Computed values

| formula | symmetry | case | functional | remark | result |
|---|---|---|---|---|---|
| amorphous Ga-Zn mixed oxide with a molar Ga-to-Zn ratio of 1:5 | - | Zn atom (neighbours O at 1.80, 1.84 and 2.06 Å; nearest metal Ga at 2.75 Å; 2.06 Å from the defect) at an O vacancy (charge +2; the missing O was bonded to 1 Ga and 3 Zn; nearest metals Ga at 2.0 Å, Zn at 2.1 Å, Zn at 2.6 Å, Zn at 2.7 Å and Ga at 3.2 Å) | DFT-r2SCAN | not checked against measurements; a learned potential made the glass; without the cell's charged background, about 0.2 eV higher per unit of positive charge; with the core hole its sign may differ | Zn 1s XPS binding energy shift (initial-state approximation) referenced to the mean of all Zn sites in the defect-free film 1.68 eV; defect-induced initial-state shift in the Zn 1s binding energy of the same atom 1.28 eV |
| ordered Hf$_{0.5}$Zr$_{0.5}$O$_{2}$ | Pc | $\mathrm{Rh_{Hf}}$, polar orthorhombic phase, Hf and Zr in alternate (001) planes, charge 0, spin 1/2, about C1 symmetry, nucleus: O with 1 Rh at 2.07 Å, 2 Zr at 2.13 to 2.25 Å and 1 Hf at 2.35 Å, 2.07 Å from the atom with the most spin | DFT-HSE06 | - | p contribution to the site's PAW-sphere spin magnetisation 0.076 electrons |
| TS2 for cleavage of the Si–O bond of the SiO$_{2}$ model cluster Si(OSiH$_{3}$)$_{2}$(OCH$_{3}$)-OSiH$_{3}$ by H$_{3}$PO$_{4}$ in water | - | 3 further explicit waters, etchant at 1 mol/L, associative path; at this point: H transfer | ωB97M-V/SMD//B3LYP-D4 | - | Wiberg index of the scissile Si–O bond to the leaving group 0.67; IAO atomic charge at the Si centre 1.84 e; charge of the departing O atom in the intrinsic atomic orbital basis -1.01 e |
| Si(100)(2×1)-Cl, one Cl per dimer atom, with F substituted for Cl at 6.8 nm⁻² | - | one impact of a neutral 25 eV Ar atom, incident along the normal, on a line that passes 1.31 Å from Si 2.5 Å below the top and 0.63 Å from Si 3.8 Å below the top, slab at 0 K, at the moment of the greatest force on the projectile | r2SCAN+rVV10 on r2SCAN geometries | not checked against measurements; one trajectory, not a mean | E$_{pot}$ relative to the resting slab plus the isolated projectile 10.04 eV |
| amorphous 10:1:1 indium-gallium-zinc oxide | - | O atom (bonded to 3 In and 1 Zn at 1.99 to 2.29 Å), defect-free, quenched sample 6 | r2SCAN with semicore states | such values missed their lab check; a learned potential made the glass | ¹⁷O NMR quadrupolar coupling parameter C_Q 2.06 MHz |
| hydroxylated bixbyite In2O3(111), with 3.4 bridging OH per nm² | - | band of the bend of OH bonded to Hf and In (mixed with the Hf-O stretch of OH bonded to Hf and In; the lower in wavenumber of 2 such; one mode per cell) at the reacting site after the step O-H* + HfCl4 → O-HfCl3* + HCl, 1.8 nm² cell | DFT-PBEsol | not checked against measurements; the product may have lower forms | integrated IR absorption intensity per cell, polarised along the surface normal 0.2 km/mol |
| monoclinic zirconium oxide | - | nearest-neighbor $\mathrm{Ga_{Zr}}$–$\mathrm{La_{Zr}}$ pair, charge -1, spin 1/2, about C1 symmetry, nucleus: Zr with 7 O at 2.03 to 2.37 Å, 2.14 Å from the atom with the most spin | DFT-HSE06 | this charge is never the stable one; the isotropic part lacks core polarization | anisotropic component (A∥ − A$_{iso}$)/2 of the ⁹¹Zr hyperfine tensor -0.68 MHz |
| beta-gallia | - | $\mathrm{S_{O}}$, on the O site with 3 Ga neighbours at a mean 1.91 Å, net spin 1 μB at charge +3 and 0 μB at charge +2 | DD-r2SCAN | one charge is never the lowest (negative U); such values missed their lab check | vertical emission energy for radiative capture of an electron by the defect in charge state +3 3.04 eV; vertical photoionization energy for electron emission from charge state +2 5.50 eV |
| hydroxylated monoclinic HfO$_{2}$($\bar{1}$11) with terminal and bridging OH densities of 2.3 and 2.3 nm⁻² respectively | - | band of the rock of CH3 bonded to C (mixed with the twist of CH2 bonded to Al and C; the higher in wavenumber of 2 such; one mode per cell) at the reacting site after the step O-H* + AlEt3 → O-AlEt2* + C2H6, 1.3 nm² cell | r2SCAN+rVV10 | such values missed their lab check in r2SCAN+rVV10; the product may have lower forms | vibrational frequency in the harmonic approximation 1196 cm-1; harmonic frequency with H replaced by D 937 cm-1 |
| dissociation of adsorbed HCOOH into adsorbed COOH and H on Mo(321) with 2.4 preadsorbed Cp ligands per nm² | - | 1.67 nm² cell | r2SCAN+rVV10//rev-vdW-DF2 | not checked against measurements; the layer has a lower arrangement that the search missed | ΔE$_{rxn}$ (species adsorbed separately) -0.36 eV |
| amorphous In-Ga-Zn oxide (In:Ga:Zn = 2:1:2) | - | In atom (bonded to 5 O; 3.96 Å from the defect) at an O vacancy (charge 0; the missing O was bonded to 2 In and 2 Ga; nearest metals In at 1.9 Å, Ga at 2.1 Å, Ga at 2.2 Å, In at 2.4 Å and Zn at 2.9 Å) | LAK on r2SCAN geometries | such values missed their lab check, which had only other elements; a learned potential made the glass; it may ionize in a larger cell | ¹¹⁵In quadrupolar coupling constant C_Q 177 MHz |
| α-titanium | - | nearest-neighbor $\mathrm{Pt_{Ti}}$–$\mathrm{V_{Ti}}$ pair, in the lowest form on its migration path | DFT-PBEsol | a rival form or path lies close; this method missed its lab check | lowest eigenvalue of the elastic dipole tensor (positive for lattice expansion) -11.8 eV; intermediate eigenvalue of the elastic dipole tensor (positive for lattice expansion) -9.1 eV; elastic dipole tensor, max. principal value (> 0 for expansion) -4.6 eV |
| Bi transport along the coincidence interface of Cu(111) with Ru(0001) | - | matched at 13:12 surface cells, rotated by 16.1°, Ru strained by -2.7% and -2.7% | RPBE | the same calculation in r2SCAN missed its lab check; an idealized interface | E$_{seg}$ relative to the most stable bulk Cu site (negative = bound) -0.57 eV |
| gaseous Rh(NH2)2 | - | name: diamidorhodium | binary-encounter-Bethe (BEB) theory on G0W0 levels//ωB97X-D3(BJ) | not checked against measurements | total cross section for ionization by electron impact at 8 eV 0.00550 Å²; total cross section for ionization by electron impact at 10 eV 0.654 Å²; total cross section for ionization by electron impact at 12 eV 1.81 Å²; total cross section for ionization by electron impact at 15 eV 3.58 Å²; total cross section for ionization by electron impact at 20 eV 6.35 Å²; total cross section for ionization by electron impact at 30 eV 9.91 Å² |
| reaction of NbClF$_{4}$ with HCl to form NbCl$_{2}$F$_{3}$ and HF in the gas phase | - | - | transition-state theory with Eckart tunneling on PBE0-D3(BJ)//ωB97X-D3(BJ) | the same calculation in ωB97M-V missed its lab check on rates | log₁₀[k$_{∞}$(100 °C)/(cm³ molec⁻¹ s⁻¹)] -17.0; log₁₀[k$_{∞}$(200 °C)/(cm³ molec⁻¹ s⁻¹)] -16.3; log₁₀[k$_{∞}$(300 °C)/(cm³ molec⁻¹ s⁻¹)] -15.7; log₁₀[k$_{∞}$(400 °C)/(cm³ molec⁻¹ s⁻¹)] -15.3 |
| Sn-doped α-Ga$_{2}$O$_{3}$ (space group R-3c), 1.56% Sn on the Ga sublattice, 6.5×10²⁰ cm⁻³ | - | periodic array of neutral dopants, at the undoped r2SCAN lattice, no spin-orbit coupling | DFT-r2SCAN | not checked against measurements | Fermi level position above the CBM (pristine host, same electron density, compensating jellium) 0.885 eV |